Calculated properties

SiO$_{2}$(101) (α-cristobalite, 4.9 single silanols/nm²), band of the symmetric B-Cl stretch of Cl bonded to B (mixed with the skeletal bend at B bonded to two Cl and O; motion of the slab's own bonds; one mode per cell) at the reacting site after the step O-H* + BCl3 → O-BCl2* + HCl, slab model with a cell area of 1.6 nm² by r2SCAN+rVV10 (remark: the product may have lower forms) => mean bond distance of the stretching bonds 1.758 angstrom, Cartesian IFC between the bonded atoms in the bond direction 15.5 eV/Å²
amorphous HfO$_{2}$ surface model (OH coverage = 6.7 nm⁻²), band of the symmetric Hf-O stretch of OH bonded to two Hf (mixed with the Hf-O stretch of OH bonded to Hf; one mode per cell), slab model with a cell area of 1.2 nm² by r2SCAN+rVV10 (remark: one small patch, and a learned potential made the glass) => mean bond distance of the stretching bonds 2.116 angstrom, Cartesian IFC between the bonded atoms in the bond direction 7.9 eV/Å²